Simulation summary

r2SCAN-D4/SMD//B3LYP-D4 gives the aqueous cleavage of the Si-H bond of Si(OSiH3)3-H (a cluster model of silicon's native oxide) by water (helped by H3PO4) (3 added explicit waters, c(etchant) = 1 mol/L, associative path instead of the lowest path located) (remark: this method missed its lab check) a free energy of activation ΔG$_{act}$ (25 °C, max. rise from reactants or any prior minimum) of 88.4 kJ/mol. DFT (r2SCAN) predicts that Zn at the (11-23)[1-100] symmetric tilt grain boundary in hcp Ru (substituting for Ru, 3.63 solute atoms per nm²) has a shortest Zn-Ru contact of 2.61 Å, a net Bader charge of the Zn solute atom of 0.35 e and a change in grain boundary normal expansion with respect to the clean boundary of 0.00 Å. ωB97M-V//ωB97X-D3(BJ) gives the dissociation of an isolated Zr(SiH$_3$)Cl$_3$ molecule into Zr(SiH$_3$)Cl$_2$ and Cl⁻ upon capture of a free electron (remark: not checked against measurements) a thermochemical threshold at 0 K of 1.52 eV. r2SCAN+rVV10//rev-vdW-DF2 predicts that the reaction AlH(Cp)* → Al(Cp)* + H* on Al/Sc-terminated Al3Sc(111) (remark: the same calculation in rev-vdW-DF2 missed its lab check) has a barrier height from the adsorbed reactant to the transition state of 0.26 eV. HSE06 (partly with r2SCAN force constants) + T-matrix and Boltzmann transport predicts that the point defect O$_{\mathrm{N}}$ in beta-Si$_3$N$_4$ (N site at Wyckoff 2c (3-fold axis), q = -1, without phonon–carrier scattering, defect density 1e20 cm⁻³, orientational average) (remark: the same calculation in r2SCAN missed its lab check on dopants that give free carriers; the defect's scattering is probably a little low; this method makes the pure crystal's conductivity far too high) has a κ$_L$ at 200 K of 170 W/m·K, a κ$_L$ at 400 K of 85.0 W/m·K and a κ$_L$ at 600 K of 58.2 W/m·K. ωB97M-V/SMD//B3LYP-D4 gives the intermediate in the aqueous cleavage of the Si-C bond of Si(OH)3-CH2SiH3 (a cluster model of SiC or SiCO) by HF2⁻ (2 further explicit waters, etchant at 1 mol/L, associative path; at this point: adduct) a Wiberg bond index of the Si–C bond to the leaving group of 0.74, an IAO charge on the central Si atom of 1.82 e, an IAO charge q(C) of the leaving atom of -1.12 e and a Si-F WBO (newly formed bond) of 0.47. optB86b-vdW on r2SCAN geometries gives Mn diffusing by the vacancy mechanism in TiC (space group No. 225) (replacing carbon, with a carbon-site vacancy as its partner) (remark: the same calculation in r2SCAN missed its lab check; a lower path may be missing) an E$_a$ for diffusion at constant c$_v$ of 1.34 eV. CCSD(T)//PBE0-D3(BJ) gives the gas-phase reaction InH2Et → InH + C2H6 (remark: not checked against measurements) a one-step enthalpy of the transition state relative to the reactants at 298 K of 220.9 kJ/mol.